- ordered Ge$_{0.125}$Si$_{0.875}$ in P-4m2, under biaxial strain of -2% in the (001) plane: PET-MAD-S 1.6 (machine-learned potential) (remark: without LO-TO splitting) highest zone-center phonon frequency 518 cm⁻¹
- ordered PbSe$_{0.25}$S$_{0.75}$ in Pm-3m, under biaxial strain of -1.2% in the (001) plane: GGA-PBE (remark: without LO-TO splitting) highest zone-center phonon frequency 112 cm⁻¹
- HfSi$_{5}$N$_{8}$ in R-3m: MACE-MPA-0+D3(BJ) (machine-learned potential) (remark: without LO-TO splitting) highest zone-center phonon frequency 952 cm⁻¹
- InGaAlP$_{3}$ in P3m1: GGA-PBEsol (remark: without LO-TO splitting) highest zone-center phonon frequency 435 cm⁻¹